DFT results

formula  space group  system  theory  result
Rb4ZrTiBi4  I222  -  PBEsol+DMFT  largest persistent d-electron local moment in the paramagnet 0.208 Bohr magnetons; largest instantaneous d-shell magnetic moment 1.611 Bohr magnetons
tetragonal TiPt5P  P4/mmm, No. 123  (001) in-plane biaxial strain of +2%  PBEsol+DMFT  largest persistent d-electron local moment in the paramagnet 0.204 Bohr magnetons; largest instantaneous d-shell magnetic moment 1.555 Bohr magnetons; mass enhancement m*/m 1.087
trigonal V4ZrS10  P-3m1, No. 164  -  PBEsol+DMFT  largest persistent d-electron local moment in the paramagnet 0.530 Bohr magnetons; largest instantaneous d-shell magnetic moment 1.858 Bohr magnetons; mass enhancement m*/m 1.477
tetragonal CoPt3  P4/mmm, No. 123  -  PBEsol+DMFT  largest persistent d-electron local moment in the paramagnet 1.303 Bohr magnetons; largest instantaneous d-shell magnetic moment 1.791 Bohr magnetons; mass enhancement m*/m 2.223